Calculated properties

- monoclinic ZrO2 (P21/c), Ga on Zr's site next to N on O's site, in its lowest form at each charge: DFT-HSE06 (remark: not checked against measurements) lowest principal value of the force dipole tensor at defect charge q = +4, Fermi level at the top of the valence band (positive when it dilates the crystal) 2.2 eV, second-largest principal value of the elastic dipole tensor Pij at q = +4 with the Fermi level at the valence band edge (positive sign for expansion) 16.6 eV, maximum principal elastic dipole, charge +4, EF − E_VBM = 0 (positive for expansion) 20.1 eV
- HfZrO4 (Pc, no. 7), Sc_Hf-Sr_Hf associate, polar orthorhombic phase, Hf and Zr in alternate (001) planes, charge 0, spin 1/2, about C1 symmetry, nucleus: O with 1 O at 2.08 Å, 1 Hf at 2.10 Å, 1 Zr at 2.12 Å and 1 Sr at 2.32 Å, with the most spin: DFT-HSE06 (remark: a lower, rearranged state exists) a_iso(¹⁷O) -57.3 MHz, ¹⁷O dipolar hyperfine coupling T (A∥ = a_iso + 2T) -98.1 MHz, nuclear quadrupole coupling constant of ¹⁷O -10.1 MHz, ηQ 0.36, spin density integrated over the atom's Voronoi cell 0.608 electrons, s-orbital spin population in the atom's PAW sphere 0.011 electrons
- O vacancy with added H near the interface of SiO2 on the polar faces of 4H-SiC, 2.6 Å into a-SiO2 from interface 1, SiO2/4H-SiC(0001) (Si face): HISS (remark: one site in one model; the passivant doesn't stay bonded at the defect; the same calculation in HSE06 missed its lab check) trap energy ET − EV for the +1/0 transition, with EV of 4H-SiC 1.70 eV, trap energy ET − EV for the 0/-1 transition, with EV of 4H-SiC 3.02 eV
- vacant O site with 2 N occupying 2 adjacent O sites, near the amorphous SiO2/amorphous InGaZnO4 interface, d_int = 1.3 Å (in a-InGaZnO4, from interface #1): DFT-r2SCAN (remark: one site in one model; a metastable level in HSE06; the glass itself may hold the carrier; the defect moves or rebonds away from this site; a nearby site is lower; a lower state of another sort isn't counted; includes a wider rearrangement of the stack; an unsure charge correction; the same calculation in HSE06 missed its lab check) (+5/+4) charge transition level above the VBM of amorphous InGaZnO4 0.20 eV
- amorphous ternary oxide containing gallium and zinc in a mole ratio of 1 to 5, metal with a share of the trapped electrons at interstitial H (charge -1; with two electrons trapped on metals): LAK ΔSCF on r2SCAN geometries (remark: not checked against measurements; a learned potential made the glass; without the cell's charged background, about 0.2 eV higher per unit of positive charge; most sites may ionize in a larger cell; most sites include a lasting rearrangement of the glass; most sites are probably less stable than at charge +1) site-averaged Zn 2p CLS (42 Zn sites, site BE minus mean Zn BE in the defect-free film) -0.16 eV, lowest Zn 2p binding energy shift among 42 Zn sites with respect to the Zn average in the defect-free film -0.90 eV, Eb(Zn 2p, highest of 42 Zn sites) − Eb(Zn 2p, defect-free film mean) 0.64 eV, mean Zn 2p core-level binding-energy shift over the 9 sites bonded to 2 O (relative to the Zn mean in the defect-free film) 0.03 eV, mean Zn 2p core-level binding-energy shift over the 33 sites bonded to 3 O (relative to the Zn mean in the defect-free film) -0.22 eV
- Ge(111), with one H on each top Ge atom, ordered monolayer of the alkene C6H12 (Ge-H* + R-CH=CH2 → Ge-CH2CH2R*, R = butyl), 3.61 molecules per nm², 1 per cell: rev-vdW-DF2 (remark: this kind of calculation missed its lab check; such changes were mostly too negative) change in work function after coating, taken as the vacuum-level step with band bending neglected -0.70 eV
- Mo3Al (Pm-3n), Ta migration by the vacancy mechanism, on Mo's site, paired with a vacancy of Mo: PBEsol on r2SCAN geometries (remark: the same calculation in r2SCAN missed its lab check; an upper bound) diffusion activation energy at constant vacancy concentration 3.54 eV
- c-BN, K_i: DFT-r2SCAN distance between K and its nearest neighbor B in the +1 charge state 1.59 Å
- a single Ru adatom on two layers of pseudomorphic Mo on Ru(0001): RPBE (remark: not checked against measurements; the search for paths was incomplete; a lower route may have been missed; the adatom is partly embedded, or the surface buckles under it; the added element's arrangement is assumed) lowest hopping diffusion barrier 0.388 eV, hopping diffusion barrier E_hop along the next-easiest direction after the easiest 0.388 eV
- amorphous InGaZnO_x (In/Ga/Zn molar ratio 1/1/4), O atom (neighbours Ga at 1.90 Å (which has 4 O), Zn at 2.03 Å (4 O), Zn at 2.14 Å (4 O), In at 2.17 Å (4 O)), quenched structure 6, no defects: DFT-r2SCAN (remark: not checked against measurements; a learned potential made the glass) initial-state ΔBE(O 1s) vs. the O mean in the defect-free film 0.47 eV
- one V atom on suspended single-layer 1H-MoSe2 with two adjacent Se2 double vacancies, each an empty column: HSE06+rVV10 on r2SCAN+rVV10 geometries (remark: not checked against measurements; leaving the opening costs more) Eb for penetration through the sheet, from the landing site 0.60 eV, trans-sheet penetration energy barrier measured from the deepest adsorption or binding site 0.89 eV
- monoclinic HfO2 (P21/c, no. 14), C_O-Ta_Hf associate, charge -2, spin 1/2, on the O site with 4 Hf at a mean 2.20 Å, about C1 symmetry, nucleus: O with 2 Hf at 2.03 to 2.11 Å and 1 Ta at 2.08 Å, 2.08 Å from the atom with the most spin: r2SCAN on HSE06 geometries (remark: in a test radical the isotropic part was over 25% off the all-electron value) a_iso(¹⁷O) 0.31 MHz, ¹⁷O dipolar hyperfine coupling T (A∥ = a_iso + 2T) -2.30 MHz
- beta-Si3N4, Ge_Si-Ge_Si associate, charge -1, spin 1/2, about C1 symmetry, nucleus: Ge with 4 N at 1.81 to 1.83 Å, part of the defect, 3.2 Å from the atom with the most spin: PBEsol on HSE06 geometries (remark: this charge is never the stable one; the isotropic part lacks core polarization) isotropic hyperfine coupling A_iso of the ⁷³Ge nucleus -1.87 MHz, ⁷³Ge dipolar hyperfine constant T (A∥ = a_iso + 2T) -0.23 MHz
- diamond (C), B_C-H_i associate, total spin moment of 0 μB in the 0 charge state and 1 μB in the -1 charge state: HISS (remark: the pair isn't bound at some charges; other motions may carry the capture; one vibration describes it poorly; from an extrapolated curve; such barriers missed their lab check, and real ones can be far lower) Marcus barrier for hole capture in charge state -1 0.43 eV
- third transition state in the aqueous cleavage of the Si-O bond of Si(OH)3-OH by H3PO4, 1 further explicit water, etchant at 1 mol/L, associative path; at this point: Si-O breaks: B3LYP-D4/C-PCM silicon–oxygen separation along the bond to the leaving group 2.327 Å, imaginary frequency (absolute value) 100 1/cm
- TS of the ligand exchange MoI4(g) + SiH2Cl2(g) → MoHI3(g) + SiHCl2I(g), triplet pathway: ωB97X-V net spin population (α − β) on the first reactant moiety 1.96
- amorphous-phase Ga2O3, O atom (neighbours Ga at 1.84 Å (which has 4 O), Ga at 1.85 Å (4 O), Ga at 2.09 Å (4 O); 2.84 Å from the defect) at an O vacancy with one H 2.5 Å away (charge 0; as H on metal; the missing O was bonded to 3 Ga; the metals nearest to the vacant site are Ga at 1.8 Å, Ga at 1.8 Å, Ga at 2.5 Å, Ga at 3.1 Å and Ga at 3.4 Å): DFT-r2SCAN (remark: a learned potential made the glass; this form is never the stable one in HSE06) s-orbital spin population in the atom's PAW sphere 0.010 electrons, p-orbital spin population in the atom's PAW sphere 0.053 electrons
- the gas-phase addition Mo((CH3)3CN)2Cl2 + NH3 → Mo((CH3)3CNH)((CH3)3CN)(NH2)Cl2: transition-state theory with Eckart tunneling on ωB97M-V//ωB97X-D3(BJ) (remark: not checked against measurements; may be far slower at low pressure) log₁₀ reaction probability per collision (100 °C, high-pressure limit) -16.0, log₁₀ reaction probability per collision (200 °C, high-pressure limit) -13.9, log₁₀ reaction probability per collision (300 °C, high-pressure limit) -12.4, log₁₀ reaction probability per collision (400 °C, high-pressure limit) -11.3
- Al2O3 on (0001) GaN, Al atom (bonded to 4 O at 1.66 to 1.92 Å; 2.3 Å from the defect's centre; 4.2 Å into the amorphous Al2O3 from the interface at the N face (000-1) of GaN) at interstitial H (charge +1; 2.1 Å into the amorphous Al2O3 from the interface at the N face (000-1) of GaN) in a stack: r2SCAN ΔSCF on HSE06 geometries (remark: atoms' shifts narrowly missed their lab check; one small model of the interface; the glass has partly ordered; includes a wider rearrangement of the stack; the frozen core made Al's shifts 12% off in test molecules) Al 2p chemical shift relative to the same atom in the absence of the defect 0.48 eV
- Ga-doped polar orthorhombic ZrO2 (Pca2₁) with Ga on 6.25% of cation sites and charge-compensating vacancies on 1.56% of O sites, (001)-oriented film at 0% epitaxial strain, biaxial, one Zr30Ga2O63 special quasirandom structure, uniform switching in which polar layers become spacers and vice versa: HSE06 on r2SCAN+rVV10 geometries calculated band-gap energy (at the transition state) 5.15 eV
- gaseous Pt(cod)F2, cod: 1,5-cyclooctadiene: ωB97X-D3(BJ) permanent dipole moment 8.44 D
- amorphous InGaZnO_x (In/Ga/Zn molar ratio 4/2/3), O atom (bonded to 2 In and 1 Zn; 3.16 Å from the defect) at an O vacancy (charge +2; the missing O was bonded to 1 In, 1 Ga and 1 Zn; nearest metals In at 2.3 Å, Zn at 2.7 Å, Zn at 2.7 Å, Ga at 3.2 Å and Ga at 3.4 Å): DFT-r2SCAN (remark: not checked against measurements; a learned potential made the glass; includes a lasting rearrangement of the glass; without the cell's charged background, about 0.2 eV higher per unit of positive charge; with the core hole its sign may differ) initial-state ΔBE(O 1s) vs. the O mean in the defect-free film -0.35 eV, initial-state contribution to the O 1s binding energy shift, referenced to the same atom with no defect present -0.18 eV
- cubic Y2O3 (Ia-3, no. 206), Ge_Y-O_i associate, net charge +1, at the Y lattice position having 6 O atoms 2.25 to 2.33 Å away: DFT-r2SCAN atoms-in-molecules (AIM) charge of one yttrium atom 3.2 Å from the defect's center 2.22 e, atoms-in-molecules (AIM) charge of one yttrium atom 3.4 Å from the defect's center 2.21 e, atoms-in-molecules (AIM) charge of one yttrium atom 3.5 Å from the defect's center 2.22 e, average partial charge from Bader analysis of 2 yttrium atoms 3.6 Å away from the defect center 2.21 e, atoms-in-molecules (AIM) charge of one oxygen atom 3.6 Å from the defect's center -1.46 e, average partial charge from Bader analysis of 2 oxygen atoms 3.9 Å away from the defect center -1.46 e
- anatase TiO2(001) ALD starting surface with 4.7 terminal hydroxyls (OH) per nm², reaction O-H* + Si2Cl6 → O-Si(SiCl3)Cl2* + HCl (first ligand exchange; SiCl3 = trichlorosilyl), 1.28 nm² supercell: HSE06-D3(BJ)//r2SCAN+rVV10 (remark: not checked against measurements) reaction energy for the lowest-energy site found, between separated reactants and separated products -0.89 eV
- HfN (Fm-3m, no. 225), dissolved Bi, chemical potentials bounded by the elemental phases or spontaneous vacancy formation, competing compounds not considered: DFT-r2SCAN (remark: this method missed its lab check) equilibrium activation energy Q for diffusion via Hf vacancies in the Hf-rich limit, measured from its lowest-energy site 4.90 eV, equilibrium activation energy Q for diffusion via N vacancies in the Hf-rich limit, measured from its lowest-energy site 4.21 eV, equilibrium activation energy Q for diffusion via Hf vacancies in the N-rich limit, measured from its lowest-energy site 4.02 eV, equilibrium activation energy Q for diffusion via N vacancies in the N-rich limit, measured from its lowest-energy site 6.87 eV
- a single Ta adatom on Mo(110), with half a layer of O in threefold hollows (2×1), including any reaction with the surface: RPBE (remark: the same calculation in r2SCAN+rVV10 missed its lab check; it reacts with the surface, and a lower structure may well be missing) adsorption energy relative to the isolated gas-phase atom (positive = exothermic) 6.19 eV
- amorphous In-Ga-Zn oxide (In:Ga:Zn = 1:3:2), O atom (bonded to 2 Ga and 1 Zn; 3.10 Å from the defect) at an O vacancy with one H 3.9 Å away (charge -1; as H on metal; the missing O was bonded to 2 Ga and 1 Zn; the metals nearest to the vacant site are Zn at 1.2 Å, Ga at 1.8 Å, Ga at 2.2 Å, Zn at 3.1 Å and Zn at 3.6 Å): DFT-r2SCAN (remark: such values missed their lab check; a learned potential made the glass; metals trap two of the electrons, and in HSE06 such forms are almost never as stable as charge +1; includes a lasting rearrangement of the glass) NQCC C_Q for ¹⁷O 4.04 MHz, asymmetry parameter η of the electric field gradient tensor 0.12
- amorphous InGaZnO_x (In/Ga/Zn molar ratio 3/2/1), In atom (bonded to 6 O at 2.11 to 2.56 Å), quenched structure 3, no defects: r2SCAN with semicore states (remark: such values missed their lab check, which had only other elements; a learned potential made the glass) ¹¹⁵In NMR quadrupolar coupling parameter C_Q 116 MHz
- Si2CN4 (Aea2, no. 41), Rh_C: DD-RSH-CAM distance between Rh and its nearest neighbor N in the +1 charge state 1.76 Å, Rh displacement from the ideal lattice site, charge state +1 1.28 Å, distance between Rh and its nearest neighbor N in the 0 charge state 1.75 Å, Rh displacement from the ideal lattice site, charge state 0 1.16 Å, distance between Rh and its nearest neighbor N in the -1 charge state 1.75 Å, Rh displacement from the ideal lattice site, charge state -1 1.28 Å
- bixbyite In2O3 (Ia-3), S on O's site, charge 0, C1 symmetry, atom: the defect's S, with 4 In and 2 O as neighbours: DFT-r2SCAN highest single-atom vibrational wavenumber with all other atoms frozen 449 1/cm, single-atom vibrational frequency along the axis of intermediate stiffness with all other atoms frozen 310 1/cm, Einstein wavenumber along the softest principal axis (all other atoms fixed) 282 1/cm
- thermal ALD of NiSi on Ni/Si-terminated NiSi(111) from Ni(iPr-amd)2, then SiH4, then H2, doses: 10 Pa for 2 s then 100 Pa for 10 s then 100 Pa for 10 s, with 5 s purges, iPr-amd: N,N'-diisopropylacetamidinate: a mean-field microkinetic model on RPBE//rev-vdW-DF2 (worse than guessing on published processes) (remark: this model missed its lab check; growth from the precursor alone may be false; the precursor already loosens a ligand as it lands; the model has no sink for the precursor's carbon, so any that stays limits growth; no growth of NiSi; that may be false, as this functional puts deposition too far uphill) net number of Ni atoms deposited per unit area per cycle at 300 °C 0.00 atoms/nm², net number of Si atoms deposited per unit area per cycle at 300 °C 0.044 atoms/nm²
- H adsorbed on clean NbN(100), coverage 5.2 nm⁻², 0.78 nm² supercell: RPBE//r2SCAN+rVV10 (remark: a rebuilt layer, which a real surface needn't reach) φ 3.28 eV, change in surface work function compared with the surface before modification 0.28 eV